Computed values

DFT-HSE06 gives SrGaB2S5O [P1, #1] (remark: doubtful: the cell and its end members may not have kept one structure) a mixing enthalpy with respect to R-3 SrGaB2O6 and R-3 SrGaB2S6 of -55.04 meV per atom.